First-principles data

We ran PBEsol+D3(BJ) on O substituting for S in Cs4SSe [R-3m] (1 in 4) and found that its calculated widest gap near the Fermi level is 1.690 eV and its calculated gap between filled and empty levels is 1.690 eV.
We ran HISS on a sheet of CuF3 [C2/m] (1 layer) and found that its net magnetic moment is 0.50 μB/atom.
We ran optPBE-vdW on Se-site Cl (Cl_Se) in HfS2Se2Ta [P-3m1, no. 164] (1 in 8) and found that its density of states within about 0.4 eV of the Fermi level is 0.327 states/eV per atom.
We ran r2SCAN+D3(BJ) on TiV2 [P63/mmc] and found that its formation energy is 0.09 eV/atom.
When Ta substituting for Ge in kesterite Cu2ZnGeS4 [I-4] (1 in 4) is calculated with TASK, the net spin moment of the cell is 1 μB and the largest spin moment on one atom is 0.744 μB.
We ran DFT-HSE06 on a neutral Sr vacancy in Sr6Ga5N [R-3c] (24-atom cell) and found that its density of states within about 0.4 eV of the Fermi level is 0.320 states/eV per atom.
When Ga substituting for Mo (site 2 of 2) in Zn3Mo2O9 [P21/m] (1 in 4) is calculated with DFT-r2SCAN, the net spin moment of the cell is 3 μB and the largest spin moment on one atom is 0.771 μB.
When a neutral P monovacancy (V_P) (site 2 of 4) in Al4AsInP4 [Imm2, no. 44] (30-atom cell, from the pure elements) is calculated with DFT-r2SCAN, the formation energy is 4.67 eV.
When Al-site Nb (Nb_Al) (site 2 of 3) in Al5Mo [P6322, no. 182] (1 in 40) is calculated with DFT-HSE06, the substitution energy is 0.68 eV.
When CdHg4Te5 [I-4m2] is calculated with DFT-r2SCAN, the lattice constant a is 4.664 Å, the lattice constant c is 32.69 Å, the density is 7.254 g/cm³, the mean distance to the nearest neighbour is 2.846 Å and the shortest distance between two atoms is 2.842 Å.
When NbPt2(110) surface [Immm, no. 71] (9.1 Å film) is calculated with HISS (remark: doubtful: it includes the strain energy of another functional's geometry), the surface energy is 2.09 J/m2.
When O-site F (F_O) (next to 6 Ba) in Ba3NiO5 [I4/mcm, no. 140] (1 in 20) is calculated with DFT-r2SCAN, the substitution energy is -3.69 eV.
We ran PBEsol+D3(BJ) on Cd3S3TeZn(11-20) surface [R3m, no. 160] (12.4 Å film) and found that its electron affinity is 4.74 eV.
When Ru-site Zr (Zr_Ru) in B3Ru2 [P63/mmc, no. 194] (1 in 16) is calculated with optB86b-vdW, the density of states within about 0.4 eV of the Fermi level is 0.241 states/eV per atom.
When NiRu3W2 [P1, no. 1] is calculated with optB88-vdW, the density of states within about 0.4 eV of the Fermi level is 1.084 states/eV per atom.
We ran PET-OMat-S+D3(BJ) (machine-learned potential) on Ga-site Ti (Ti_Ga) in AsGaIn3P3 [Amm2, no. 38] (1 in 4) and found that its substitution energy is 0.29 eV.
When BPt(100) surface [I4/mmm, no. 139] (3.8 Å film) is calculated with HISS+SOC, the work function is 5.07 eV.
We ran DFT-r2SCAN on AgFNiO4S [P-1, no. 2] and found that its calculated widest gap near the Fermi level is 2.472 eV and its calculated gap between filled and empty levels is 2.472 eV.
When Nb4Pt3Rh [P4/mmm, no. 123] is calculated with vdW-DF3-opt1, the density of states within about 0.4 eV of the Fermi level is 0.731 states/eV per atom.
We ran DFT-PBEsol on Zn-site Al (Al_Zn) (14-fold site) in Cu4SnZn8 [C2/m, no. 12] (1 in 16) and found that its substitution energy is -0.12 eV.
We ran DFT-r2SCAN on a neutral S-on-Br antisite defect (S_Br) in a sheet of Br2S2Zr (30-atom cell, from the pure elements) and found that its formation energy is 1.94 eV.
When a neutral Li interstitial in CsNaPb2Br6 [R3] (30-atom cell, from the pure elements) is calculated with DFT-PBEsol, the formation energy is -0.36 eV.
When Cd5S2Te3 [Imm2, no. 44] is calculated with PET-OMat-S+D3(BJ) (machine-learned potential), the formation energy is -0.46 eV/atom.
When a neutral Sc-on-Bi antisite in Sc2Cu2Bi [P4/mbm] (30-atom cell, from the pure elements) is calculated with DFT-PBEsol, the formation energy is 0.81 eV.
We ran PET-OMAD-S (machine-learned potential) on BRu [Immm, no. 71] and found that its volume is 10.1 Å³/atom.
We ran DFT-HSE06 on FNiO2(110) surface [C2221, no. 20] (4.0 Å film) and found that its ionization energy is 6.39 eV.
When CoIr3 [Imm2, no. 44] is calculated with DFT-r2SCAN, the density of states within about 0.4 eV of the Fermi level is 0.833 states/eV per atom, the spin polarisation near the Fermi level is -20.38 % and the largest spin moment on one atom is 2.155 μB.
When Al3Co2PtZr3(10-10) surface [P-62m, no. 189] (12.0 Å film) is calculated with DFT-r2SCAN, the mean distance to the nearest neighbour is 2.545 Å, the distance between the film's outermost nuclei is 10.61 Å and the shortest distance between two atoms is 2.461 Å.
When Y3LuW4N12 [C2] is calculated with optPBE-vdW (remark: doubtful: it includes the strain energy of another functional's geometry), the formation energy is -1.16 eV/atom.
We ran optPBE-vdW on Cu3MgZn2(10-10) surface [P63/mmc, no. 194] (3.6 Å film) (remark: doubtful: it includes the strain energy of another functional's geometry) and found that its surface energy is 1.21 J/m2.
When Hg5SeTe4(010) surface [Cm, no. 8] (9.1 Å film) is calculated with PBEsol+D3 (remark: doubtful: the cells may differ in a second way, such as a distortion that only some of them made, so their differences needn't come from the stated change), the ionization energy is 5.10 eV.
When a neutral U monovacancy (V_U) (18-fold site) in C2Si2U3 [I4/mmm, no. 139] (35-atom cell) is calculated with DFT-PBEsol, the largest shift of a host atom is 0.278 Å.